Relaxed structures from a DFT study of the gas-phase oxidative addition RhCl3 + CH3CH2I → Rh(C2H5)Cl3I

They can include metastable forms and fragments. Learned potentials proposed many of the starting structures.

A free molecule (2 C, 3 Cl, 5 H, 1 I and 1 Rh atoms, triplet), relaxed in ωB97X-D3(BJ):
12
pbc="F F F"
Rh 1.277 0.655 -0.427
C -0.001 -0.771 0.297
H 0.286 -0.885 1.35
H 0.296 -1.66 -0.273
C -1.445 -0.39 0.095
H -1.676 -0.204 -0.963
H -2.065 -1.24 0.434
H -1.731 0.495 0.681
Cl -0.117 2.497 -0.773
Cl 1.096 -0.136 -2.488
Cl 3.024 -0.474 0.329
I 1.057 2.112 1.74

A free molecule (2 C, 3 Cl, 5 H, 1 I and 1 Rh atoms, singlet), relaxed in ωB97X-D3(BJ):
12
pbc="F F F"
Rh 0.466 0.137 0.914
C -0.06 0.822 -0.931
H -0.604 1.743 -0.688
H 0.812 0.936 -1.578
C -0.823 -0.434 -0.987
H -0.439 -1.155 -1.719
H -1.912 -0.291 -0.992
H -0.721 -1.022 0.003
Cl 2.403 -0.491 -0.195
Cl -1.453 0.866 1.905
Cl 1.67 1.117 2.423
I 0.66 -2.228 1.844

The reactants' complex (2 C, 3 Cl, 5 H, 1 I and 1 Rh atoms, singlet), relaxed in ωB97X-D3(BJ):
12
pbc="F F F"
Rh 0.439 -2.276 -1.232
Cl -0.052 -0.419 -2.296
Cl -0.091 -3.636 -2.894
Cl -1.384 -2.629 -0.062
C 0.228 1.919 0.599
H 0.483 1.926 -0.47
H 1.077 2.319 1.171
H -0.634 2.589 0.752
C -0.155 0.526 1.055
H -0.968 0.078 0.471
H -0.39 0.462 2.124
I 1.449 -0.86 0.783
